When (1-ethyl-1,4-cyclohexadiene)(ethylbenzene)ruthenium adsorbed on a full inhibitor layer of butylphosphonic acid (bound by BuPO3H2 + OH* → PC4H10O3* + H2O; 3.4 per nm²) on amorphous SiO$_{2}$ with 4.1×10¹⁴ OH/cm² (1.45 nm² cell) is calculated with transition-state theory on optB88-vdW//r2SCAN+rVV10 (remark: not checked against measurements; one patch of a glass that a learned potential made; the slab has a lower form; with estimated vibrations), the Arrhenius desorption activation energy of the intact molecule at 250 °C is 1.01 eV, the base-10 logarithm of the rate constant for desorption of the intact molecule in s⁻¹ at 150 °C is 7.0, the base-10 logarithm of the rate constant for desorption of the intact molecule in s⁻¹ at 250 °C is 9.4 and the base-10 logarithm of the rate constant for desorption of the intact molecule in s⁻¹ at 350 °C is 10.9. We ran transition-state theory on r2SCAN+rVV10 on HfI4 adsorbed on a full inhibitor layer of aniline (bound by aniline → C6H6N* + ½ H2; 1.9 per nm²), less one molecule per cell, on bare Ru(0001) (1.57 nm² cell) (remark: not checked against measurements; with estimated vibrations) and found that its Arrhenius desorption activation energy of the intact molecule at 250 °C is 5.20 eV, its log10 A (s⁻¹), molecular desorption, 250 °C is 18.5, its base-10 logarithm of the rate constant for desorption of the intact molecule in s⁻¹ at 150 °C is -43.4, its base-10 logarithm of the rate constant for desorption of the intact molecule in s⁻¹ at 250 °C is -31.6 and its base-10 logarithm of the rate constant for desorption of the intact molecule in s⁻¹ at 350 °C is -23.5. When MoO2Cl2 adsorbed on a full inhibitor layer of 3-hexyne (bound by hexyne → C6H9* + ½ H2; 3.4 per nm²), less one molecule per cell, on bare W(110) surface (1.48 nm² cell) is calculated with transition-state theory on rev-vdW-DF2//r2SCAN+rVV10 (remark: not checked against measurements; with estimated vibrations), the Arrhenius desorption activation energy of the intact molecule at 400 °C is 4.14 eV, the base-10 logarithm of the rate constant for desorption of the intact molecule in s⁻¹ at 250 °C is -21.9, the base-10 logarithm of the rate constant for desorption of the intact molecule in s⁻¹ at 400 °C is -13.0 and the base-10 logarithm of the rate constant for desorption of the intact molecule in s⁻¹ at 550 °C is -7.4. We ran transition-state theory on HSE06-D3(BJ)//r2SCAN+rVV10 on MoO2Cl2 adsorbed on a full inhibitor layer of methanethiol (bound by MeSH + OH* → CH3S* + H2O; 4.5 per nm²), less one molecule per cell, on amorphous Al$_{2}$O$_{3}$ with 7.2×10¹⁴ OH/cm² (1.11 nm² cell) (remark: not checked against measurements; one patch of a glass that a learned potential made; the slab has a lower form; with estimated vibrations) and found that its Arrhenius desorption activation energy of the intact molecule at 400 °C is 1.63 eV, its base-10 logarithm of the rate constant for desorption of the intact molecule in s⁻¹ at 250 °C is 3.4, its base-10 logarithm of the rate constant for desorption of the intact molecule in s⁻¹ at 400 °C is 6.9 and its base-10 logarithm of the rate constant for desorption of the intact molecule in s⁻¹ at 550 °C is 9.1. When tricarbonyl(trimethylenemethane)ruthenium adsorbed on a full inhibitor layer of bis(dimethylamino)dimethylsilane (bound by SiMe2(NMe2)2 + H* → SiC4H12N* + C2H7N; 1.7 per nm²), less one molecule per cell, on amorphous HfO$_{2}$ with 6.7×10¹⁴ OH/cm² (1.19 nm² cell) is calculated with transition-state theory on HSE06-D3(BJ)//r2SCAN+rVV10 (remark: not checked against measurements; one patch of a glass that a learned potential made; with estimated vibrations), the Arrhenius desorption activation energy of the intact molecule at 250 °C is 1.04 eV, the base-10 logarithm of the rate constant for desorption of the intact molecule in s⁻¹ at 150 °C is 4.7, the base-10 logarithm of the rate constant for desorption of the intact molecule in s⁻¹ at 250 °C is 7.1 and the base-10 logarithm of the rate constant for desorption of the intact molecule in s⁻¹ at 350 °C is 8.7. When MoOCl4 adsorbed on a full inhibitor layer of pyridine (bound by pyridine → C5H4N* + ½ H2; 4.5 per nm²), less one molecule per cell, on bare TiN(100) (1.78 nm² cell) is calculated with transition-state theory on optB88-vdW//r2SCAN+rVV10 (remark: not checked against measurements; with estimated vibrations), the Arrhenius desorption activation energy of the intact molecule at 400 °C is 2.67 eV, the base-10 logarithm of the rate constant for desorption of the intact molecule in s⁻¹ at 250 °C is -7.4, the base-10 logarithm of the rate constant for desorption of the intact molecule in s⁻¹ at 400 °C is -1.6 and the base-10 logarithm of the rate constant for desorption of the intact molecule in s⁻¹ at 550 °C is 2.0. We ran transition-state theory on HSE06-D3(BJ)//r2SCAN+rVV10 on TiCl4 adsorbed on a full inhibitor layer of acetic acid (bound by AcOH + NH2* → C2H3O2* + NH3; 4.3 per nm²), less one molecule per cell, on a-Si$_{3}$N$_{4}$ surface bearing 4.3 NH$_{2}$ groups and 4.3 NH groups per nm² (1.16 nm² cell) (remark: not checked against measurements; one patch of a glass that a learned potential made; the slab has a lower form; with estimated vibrations) and found that its Arrhenius desorption activation energy of the intact molecule at 250 °C is 1.56 eV, its base-10 logarithm of the rate constant for desorption of the intact molecule in s⁻¹ at 150 °C is -1.2, its base-10 logarithm of the rate constant for desorption of the intact molecule in s⁻¹ at 250 °C is 2.4 and its base-10 logarithm of the rate constant for desorption of the intact molecule in s⁻¹ at 350 °C is 4.8. We ran transition-state theory on optB88-vdW//r2SCAN+rVV10 on bis(2,4-dimethylpentadienyl)ruthenium adsorbed on bare Mo(110) surface (1.12 nm² cell) (remark: not checked against measurements; the adsorbed molecule has a nearly broken bond) and found that its Arrhenius desorption activation energy of the intact molecule at 250 °C is 4.11 eV, its base-10 logarithm of the rate constant for desorption of the intact molecule in s⁻¹ at 150 °C is -28.6, its base-10 logarithm of the rate constant for desorption of the intact molecule in s⁻¹ at 250 °C is -19.2, its base-10 logarithm of the rate constant for desorption of the intact molecule in s⁻¹ at 350 °C is -12.8 and its base-10 logarithm of the rate constant for desorption of the intact molecule in s⁻¹ at 450 °C is -8.3.